Computed values

* Y3O2 (R-3m, No. 166), on the lattice of Y3N2: r2SCAN mean distance to the nearest neighbour 2.462 Å, mean distance from the O site to its 6 nearest neighbours 2.488 Å
* GaSb, on the lattice of InSb: r2SCAN shear modulus (Hill average) 23.81 GPa, Young's modulus (Hill average) 48.32 GPa, elastic constant C11 43.13 GPa, elastic constant C12 3.32 GPa, elastic constant C44 26.84 GPa, longitudinal speed of sound in a polycrystal 3.275 km/s; vs experimental value: unstrained GaSb (phase not stated): shear modulus 34.2 GPa (isotropic average); unstrained GaSb (zincblende, F-43m): Young's modulus 88 GPa (isotropic polycrystal average)
* Pt7Al (Fm-3m, No. 225): HSE06 (remark: doubtful) density of states within about 0.2 eV of the Fermi level 0.856 states/eV per atom
* AgCu2GaTe4 (Pmm2, No. 25): HSE06 density of states within about 0.4 eV of the Fermi level 0.482 states/eV per atom
* W2MoS6, 2D sheet: PBEsol energy of formation -0.93 eV/atom
* Y3PdAg2 (P4/mmm): r2SCAN density 7.087 g/cm³, mean distance to the nearest neighbour 3.084 Å, lattice constant a 3.565 Å, lattice constant c 10.86 Å, mean distance from the Ag site to its 14 nearest neighbours 3.327 Å
* SO2 (Aea2, No. 41): HSE06+D3 mean electron mass 2.78 m_e
* VMo2Mn6Si3 (C2/m, No. 12): PBEsol energy of formation -0.39 eV/atom
* Fe4Co4PtNi (Amm2, No. 38), -4.5% uniaxial strain along [001]: PBEsol volume 11.1 Å³/atom
* Ba2SrLu4O9 (R32, No. 155), at 10 GPa: r2SCAN hole mass (harmonic mean over directions) 1.074 m_e
* Zn3SiGe2C3S3 (P31m, No. 157), P31m order with 67% unlike pairs: PBEsol volume 14.6 Å³/atom
* YZnSn2 (P4/nmm), +3.6% uniaxial strain along [100]: PET-MAD-S 1.6 (machine-learned potential) volume 23.6 Å³/atom
* HfTa4W5 (P4/mmm): AM05 density of states within about 0.2 eV of the Fermi level 0.906 states/eV per atom
* Ag2Cu4Pt (Imm2), +3.6% uniaxial strain along [100], other dimensions held: EAM (force field) uniaxial stress, positive in tension 5.750 GPa
* Mg3Cu2Zn (Cmmm, No. 65): r2SCAN density of states within about 0.2 eV of the Fermi level 0.287 states/eV per atom
* KNdSe2 (R-3m, No. 166): LDA net moment 0.75 μB/atom
* PtZrSe3Te (Pm, No. 6), -0.75% uniaxial strain along [001]: r2SCAN+rVV10 volume 24.3 Å³/atom
* Nb4N3 (Cmmm, No. 65): PET-MAD-S 1.6 (machine-learned potential) (remark: without LO-TO splitting) top optical phonon 581 cm-1
* CsZnP (P-6m2): r2SCAN+D3(BJ)+SOC energy of formation -0.54 eV/atom
* C14H12N2Se4 (P-1, No. 2), at 2 GPa: r2SCAN+D3(BJ) calculated band gap 0.51 eV
* PdNiGe2 (P2_1/m, No. 11), at 12 GPa: HSE06 volume 13.6 Å³/atom
* Cu2In2S3Te (C2), at 2 GPa: HSE06 longest distance from In to its first shell of neighbours 2.726 Å, change in volume -3.331 %
* Y2Pt6Al (C2/m, No. 12): PBEsol volume 17.6 Å³/atom
* MnAl6 (Cmcm): r2SCAN-L density of states within about 0.4 eV of the Fermi level 0.337 states/eV per atom
* Hf2Zr2O (P4/mmm): LDA elastic constant C33 238.3 GPa, elastic constant C44 88.55 GPa, Poisson's ratio (Hill average) 0.286, longitudinal speed of sound in a polycrystal 4.932 km/s, transverse speed of sound in a polycrystal 2.699 km/s, elastic Debye temperature 345.6 K
* Ta2Pd2AlIn (P-4m2): PBEsol shear modulus (Hill average) 68.44 GPa, Young's modulus (Hill average) 180.1 GPa, elastic constant C11 261.6 GPa, elastic constant C12 101.0 GPa, elastic constant C13 125.9 GPa
* CdNi2 (Pnma): HSE12s (remark: doubtful: the cell isn't fully relaxed) density of states within about 0.4 eV of the Fermi level 0.238 states/eV per atom, spin polarisation near the Fermi level -7.14 %, largest spin moment on one atom 1.030 μB
* Cs2CdPbO4 (P-1): MACE-MPA-0 (machine-learned potential) shear modulus (Hill average) 28.32 GPa, Young's modulus (Hill average) 74.68 GPa, highest zone-centre vibration of the computed cell 464.2 cm⁻¹, energy relative to the P2/m order -3.970 meV/atom, Poisson's ratio (Hill average) 0.319, longitudinal speed of sound in a polycrystal 3.842 km/s
* α-Y2Si2O7, +1% uniaxial strain along [001]: r2SCAN longest distance from Y to its first shell of neighbours 2.833 Å, mean transverse strain -0.265 %
* BaMoS4 (I4_1/a, No. 88), +2.4% biaxial strain in the (001) plane: HSE06 calculated smallest direct gap 2.011 eV, energy relative to the unstrained cell 3.843 meV/atom, mean in-plane stress, positive in tension 0.986 GPa
* Sc2PdGa2 (Amm2, No. 38), on the lattice of Sc2NiGa2: r2SCAN mean distance to the nearest neighbour 2.616 Å, mean distance from the Pd site to its 9 nearest neighbours 2.710 Å
* Os4IrCoSi2 (P-4m2, No. 115), on the lattice of Mo4IrCoSi2: PBEsol+DMFT largest lasting moment of a d shell in the paramagnet 0.851 μB, largest instantaneous moment of a d shell 1.558 μB, mass enhancement of the quasiparticles 1.536